DFT results

With r2SCAN, we obtain for Sc5CCl8 [C2/m] a formation enthalpy of -2.12 eV atom⁻¹. Calculations on Hf2ZrAlN [Cmcm] with r2SCAN yield a formation enthalpy of -1.06 eV atom⁻¹. Calculations on Mg5Ga6 [Cmmm] with r2SCAN yield a formation enthalpy of -0.14 eV atom⁻¹. With r²SCAN+rVV10, we obtain for PrY3S6 [P21/m] a formation enthalpy of -2.44 eV atom⁻¹. Calculations on LaPdP [P63/mmc] with r2SCAN yield a formation enthalpy of -1.44 eV atom⁻¹. Calculations on MgMn6O12 [Cc] with r2SCAN yield a formation enthalpy of -2.13 eV atom⁻¹. Calculations on Bi2MgMnO6 [R3] with r²SCAN+U yield a formation enthalpy of -1.87 eV atom⁻¹. With r2SCAN, we obtain for DyCdGa [P-62m] a formation enthalpy of -0.61 eV atom⁻¹.